free-standing (011) slab of polar orthorhombic (Pca21) ZrO2 with 6 cation layers, polar axis c, with 1 × (OH⁻ added on the positive face and H⁺ added on the negative face) per 38 Å² cell; r2SCAN+rVV10 (remark: not checked against measurements; the bare film is only metastable; sensitive to the arrangement of H); IE shift vs. bare film (from bulk E_v, avg. of both faces) 0.23 eV
t-HfO2 (001) slab in vacuum (P42/nmc, 6 cation layers), indexed on a 3.6 × 3.6 × 5.2 Å cell, with 2 HCl taken up on each face per 25 Å² cell; r2SCAN+rVV10 (remark: not checked against measurements; the bare film is only metastable; sensitive to the arrangement of H); IE shift vs. bare film (from bulk E_v, avg. of both faces) 0.88 eV
free-standing θ-Al2O3(001) slab (C2/m) with 6 cation layers, indexed on a 11.8 × 2.9 × 5.6 Å cell, 2×1 cell, with 2 HF taken up on each face per 34 Å² cell; one-shot HSE06 on r2SCAN+rVV10 orbitals and geometries (remark: not checked against measurements; sensitive to the arrangement of H); IE shift vs. bare film (from bulk E_v, avg. of both faces) -1.91 eV
free-standing (010) slab of polar orthorhombic (Pca21) Hf0.5Zr0.5O2 with 6 cation layers, polar axis c, Hf and Zr in alternate planes, with 4 H2O taken up on each face per 27 Å² cell; one-shot HSE06 on r2SCAN+rVV10 orbitals and geometries (remark: not checked against measurements; the bare film is only metastable; some molecules are loosely bound and turn easily; sensitive to the arrangement of H); IE shift vs. bare film (from bulk E_v, avg. of both faces) 0.09 eV